Computed values

crystal & system & method & remark & C 1s core-electron binding energy shift ΔCEBE referenced to defect-free bulk (initial-state model, mean of 2 atoms at a distance of 1.9 Å from the defect centre) [eV] & Si 2p core-electron binding energy shift ΔCEBE referenced to defect-free bulk (initial-state model, mean of 2 atoms at a distance of 2.2 Å from the defect centre) [eV] & initial-state C 1s core-level binding energy shift relative to the pristine crystal for an atom 2.4 Å from the defect center [eV] & Si 2p core-electron binding energy shift ΔCEBE referenced to defect-free bulk (initial-state model, mean of 2 atoms at a distance of 2.6 Å from the defect centre) [eV] & initial-state C 1s ΔBE referenced to the defect-free host (1 atom, distance to defect center 2.8 Å, algebraic minimum over 2 nonequivalent sites at that distance) [eV] & C 1s BE(defective) − BE(pristine), initial state only, single atom, higher-valued of 2 kinds of site at 2.8 Å from the defect centre [eV] \\
\hline
4H-CSi & defect pair of a Sc substitutional on Si and interstitial F, 4H phase, q = -2, Si lattice site with 4 Si–C distances of 1.88–1.89 Å & DFT-r2SCAN & such values missed their lab check & -2.08 & -0.70 & -1.00 & -0.84 & -1.63 & -0.75 \\